Simulation summary

* rhombohedral Al6Pt2WNb3 (#160): AM05 (remark: doubtful: it includes the strain energy of another functional's geometry) ΔE_mix vs. R-3m W2PtAl3 and R-3m Nb2PtAl3 -16.09 meV per atom
* NbWPtAl3 (R3m): AM05 (remark: doubtful: it includes the strain energy of another functional's geometry) ΔE_mix vs. R-3m W2PtAl3 and R-3m Nb2PtAl3 -28.72 meV per atom